formula & system & theory & remark & result \\
\hline
elementary step CH$_2$C(C)CH$_2$* + * → CH$_2$C(C)CH* + H* on Mo(111) & - & RPBE//rev-vdW-DF2 & not checked against measurements & energy change of the surface reaction, each species adsorbed on its own -0.27 eV \\
COH(a) → OH(a) + C(a) on the ruthenium (10$\bar{1}$1) surface & - & rev-vdW-DF2 & not checked against measurements & energy change of the surface reaction, each species adsorbed on its own -0.77 eV \\
Si(110), with one H on each top Si atom & etch step F2(g) → F (on the site's neighbour H) + F (on the site's own Si), with the surface's Si-H parted, which frees HF (the first reaction of F2 near the Si-Si back bond of (*Si)(*SiH)2SiH), 1.25 nm² cell & HSE06-D3(BJ)//r²SCAN+rVV10 & not checked against measurements & ΔE (separated reactants → product) -6.75 eV \\
reaction CoCp(CO)2* → Co(cyclo[CCHCHCHCH])(CO)2* + H* on Si-terminated CoSi2(111) precovered with 1.3 Co(Cp) per nm² & 1.49 nm² cell & RPBE//rev-vdW-DF2 & this method puts whole depositions too far uphill; an adsorbed state may be short-lived & energy change of the surface reaction, each species adsorbed on its own 0.01 eV \\
the reaction Sc(C2H5)Cp2* + H* → ScCp2* + C2H6* on Al/Sc-terminated Al3Sc(111) & - & r²SCAN+rVV10//rev-vdW-DF2 & this method puts whole depositions too far uphill & energy change of the surface reaction, each species adsorbed on its own -0.55 eV \\
a-SiO$_2$ (normal density, bond-switching model) & reaction Si-O + HF → Si-F + H-O of one molecule with one Si-O bond, at one 1.64 Å bond picked for a low transition state, with the attacked Si bonded to 4 O, and the leaving O to 2 Si at an angle of 129° to the bond & rev-vdW-DF2 on r²SCAN+rVV10 geometries & the same calculation in r2SCAN+rVV10 missed its lab check on reaction energies; the glass is a bond-switching model & reaction energy ΔE referenced to the isolated molecule and the bare glass, negative if favorable -0.20 eV \\
surface reaction COH_ads → OH_ads + C$_{ads}$ at the Si-terminated (10$\bar{1}$2) surface of TaSi$_2$ & - & r²SCAN+rVV10//rev-vdW-DF2 & not checked against measurements; the surface itself rearranges & energy change of the surface reaction, each species adsorbed on its own -1.15 eV \\
Al(CH$_3$CH(CH$_2$)CH$_3$)I* decomposition to AlI* and CH$_3$CH(CH$_2$)CH$_3$* on the Al termination of Al$_3$Ta(110) & - & optB88-vdW//rev-vdW-DF2 & this method puts whole depositions too far uphill; the surface itself rearranges & energy change of the surface reaction, each species adsorbed on its own 0.54 eV \\
Ir(C$_2$H$_4$)(a) → Ir(a) + C$_2$H$_4$(a) step on the Ir(111) slab with a pre-existing Zn adlayer of 9.7 atoms per nm² & 1.03 nm² cell & RPBE//rev-vdW-DF2 & this method puts whole depositions too far uphill & energy change of the surface reaction, each species adsorbed on its own 1.40 eV \\
reaction PH* → H* + P* on Ni/Si-terminated NiSi(010) (axes b < a < c) & - & rev-vdW-DF2 & not checked against measurements & energy change of the surface reaction, each species adsorbed on its own -0.47 eV \\
HCOOH* dissociation to CHOH* + O* on CH$_2$CHCH$_2$/Rh(111) with 3.0 CH$_2$CHCH$_2$ species/nm² & 1.01 nm² cell & r²SCAN+rVV10//rev-vdW-DF2 & not checked against measurements; the slab's lower magnetic state isn't used & energy change of the surface reaction, each species adsorbed on its own 0.02 eV \\
the reaction CH2C(C)NC* → CH2CC* + CN* on Co/Si-terminated CoSi(100) & - & optB88-vdW//rev-vdW-DF2 & not checked against measurements & energy change of the surface reaction, each species adsorbed on its own 0.56 eV \\
reaction TiCpCl3* + H* → TiCpCl2* + HCl* on Si-terminated C54-TiSi2(111) & - & optB88-vdW//rev-vdW-DF2 & this method puts whole depositions too far uphill & energy change of the surface reaction, each species adsorbed on its own 0.85 eV \\
a-HfO$_2$ & reaction Hf-O + H2 → Hf-H + H-O of one molecule with one Hf-O bond, lowest found in a search over such bonds & rev-vdW-DF2 on r²SCAN+rVV10 geometries & the same calculation in r2SCAN+rVV10 missed its lab check on reaction energies; a learned potential made the glass; the search is unsure in glasses with a metal; the attacked bond doesn't fully break & reaction energy ΔE referenced to the isolated molecule and the bare glass, negative if favorable 0.22 eV \\
surface reaction AlHI_ads → AlI_ads + H_ads on RhAl(110), Al/Rh termination & - & rev-vdW-DF2 & this method puts whole depositions too far uphill; a bond is so stretched that an adsorbate may be little more than its pieces & energy change of the surface reaction, each species adsorbed on its own -0.15 eV \\
the reaction CH3CHC* → CH2CHC* + H* on Al-terminated θ-CuAl2(001) & - & optB88-vdW//rev-vdW-DF2 & not checked against measurements & energy change of the surface reaction, each species adsorbed on its own 0.11 eV \\
otherwise clean Si(001)-(2×1) surface & reaction H* + H* → H2(g) (recombinative desorption) at neighbouring atoms of two dimers in one row (Si-H and Sn-H), 2.36 nm² cell & RPBE//r²SCAN+rVV10 & not checked against measurements; a state with two lone dangling bonds may have a lower, spin-polarized form & reaction energy ΔE$_r$ to the isolated products 0.45 eV; energy change of reaction up to the adsorbed products 0.76 eV \\
reaction Al(N(CH3)2)2(EtCp)* → Al(N(CH3)2)2* + (EtCp)* on Al/Co-terminated CoAl(110) & - & rev-vdW-DF2 & this method puts whole depositions too far uphill & energy change of the surface reaction, each species adsorbed on its own -0.18 eV \\
bare (110) face of tungsten & reaction [C2H5S]* + HfCl4 → Cl* + [C2H5S]HfCl3* at a full inhibitor layer of ethanethiol (bound by EtSH → C2H5S* + ½ H2; 6.1 per nm²), less one molecule per cell,, 1.48 nm² cell & rev-vdW-DF2//r²SCAN+rVV10 & not checked against measurements & final-state energy with products adsorbed, relative to reactants at infinite separation -1.08 eV \\
amorphous Si$_2$N$_2$O with surface coverages of 1.7 nm⁻² for NH$_2$, 3.4 nm⁻² for OH and 3.4 nm⁻² for NH & reaction O-H* + HfCl4 → O-HfCl3* + HCl at a full inhibitor layer of (dimethylamino)trimethylsilane (bound by SiMe3(NMe2) + H* → SiC3H9* + C2H7N; 2.5 per nm²), less one molecule per cell,, 1.18 nm² cell & ωB97M-V//r²SCAN+rVV10 & not checked against measurements; its edge-sharing tetrahedra may be unusually reactive; one patch of a glass that a learned potential made; the slab has a lower form & final-state energy with products adsorbed, relative to reactants at infinite separation -0.54 eV; reaction energy including product desorption, relative to the separated reactants -0.61 eV \\
a-Si$_3$N$_4$ with 4.3 NH$_2$/nm² and 4.3 NH/nm² & etch step (*N)3Si(NH2) + HF(g) → (*N)3SiF + NH3(g) (HF replacing NH2), at the Si that starts bonded to N at 1.72, N at 1.75, N at 1.77 and N at 1.77 Å, whose 1.72 Å bond breaks, 1.16 nm² cell & HSE06-D3(BJ)//r²SCAN+rVV10 with a ωB97M-V cluster correction & not checked against measurements; its edge-sharing tetrahedra may be unusually reactive; one patch of a glass that a learned potential made; one site of one small amorphous model; the surface is metastable, as it has a lower form & energy of reaction for infinitely separated reactants and products -1.00 eV; adsorbed product complex energy with respect to the isolated reactants -1.38 eV; desorption energy E$_{des}$ of the volatile product 0.39 eV \\
a-Al$_2$O$_3$ (7.2 OH/nm²) & reaction O-H* + MoO2Cl2 → O-MoO2Cl* + HCl at a full inhibitor layer of butylamine (bound by BuNH2 + OH* → C4H10N* + H2O; 3.6 per nm²), 1.11 nm² cell & rev-vdW-DF2//r²SCAN+rVV10 & not checked against measurements; one patch of a glass that a learned potential made; the slab has a lower form & final-state energy with products adsorbed, relative to reactants at infinite separation -0.22 eV \\